caesium trifluoromethoxide (CsCOF3) (space group P2_1/c, monoclinic) was studied in HSE06 (remark: doubtful: two programs disagree under PBEsol), where its lattice parameter along the a axis equals 6.051 Å, its unit cell dimension b equals 7.912 Å and its lattice parameter c equals 9.610 Å.
Within r²SCAN, TaNbC2 (space group R3m) is found to have a ΔEf of -0.7 eV atom⁻¹.
Within sX-LDA, the (11-20) surface plane of ordered Na0.5Li0.5BeAs (space group P-3m1, trigonal) (5.7 Å film) is found to have an E_vac − E_CBM of 3.5 eV.
Within PBEsol, a neutral Sc antisite on the Cr site (Sc_Cr) in RbScCr2O8 (rubidium scandium chromium oxide) (space group C2/m, monoclinic) (36-atom cell, from the pure elements) is found to have a formation enthalpy of 1.4 eV.
The neutral Zr self-interstitial (Zr_i) in Al4HfZr2C6 (aluminum hafnium zirconium carbide) (space group R-3m, rhombohedral) (52-atom cell) was studied in optB88-vdW, where its N(E) within ~0.4 eV of EF equals 0.074 states/eV per atom.
Within r²SCAN+rVV10, a neutral Li monovacancy (V_Li) in elpasolite-type K2LiFeF6 (40-atom cell, from the pure elements) is found to have a formation enthalpy of 5.9 eV.
Within r²SCAN+D3(BJ), the (110) surface plane of Mg-Sc-Ir compound MgSc5Ir4 (space group P4/mmm, tetragonal) (8.9 Å film) is found to have a surface energy per unit area of 2.0 J/m^2.
A neutral Y monovacancy (V_Y) (site 2 of 3) in Y4S3O4 (space group Amm2, orthorhombic) (33-atom cell) was studied in r²SCAN, where its total spin moment per cell equals 1 Bohr magnetons and its largest local spin magnetic moment μ_spin equals 0.161 Bohr magnetons.
Within LDA, Zn-site Cd (Cd_Zn) in Y-Ag-Zn compound Y5AgZn2 (space group Fmmm, orthorhombic) (1 in 8) is found to have a N(E) within ~0.4 eV of EF of 1.208 states/eV per atom.
Within PBEsol, the Ta-Nb-W compound Ta5NbW6 (space group Immm, orthorhombic) (remark: without LO-TO splitting) is found to have a highest optical phonon frequency at Γ of 237 1/cm.
The (010) surface plane of Ag2CdSiS3Se (space group Cm, monoclinic) (7.8 Å film) was studied in WC, where its ionization potential equals 5.9 eV.
Within PBEsol+DMFT, the Mg-Rh-Pd-Zn compound MgRhPdZn (space group F-43m, cubic) is found to have a max. long-lived d moment (PM state) of 0.035 Bohr magnetons and a largest instantaneous d-shell magnetic moment of 0.909 Bohr magnetons.